Computed values

According to HSE06, a (11-20)-oriented Ga4PdIr2Ba surface in R-3m, rhombohedral (4.3 Å thick film) has a density of states within about 0.2 eV of the Fermi level of 0.474 states/eV per atom.

At the WC level, the (0001) surface of Ni3Ge2 in R-3m (18.3 Å film) shows a density of states within about 0.2 eV of the Fermi level of 0.599 states/eV per atom.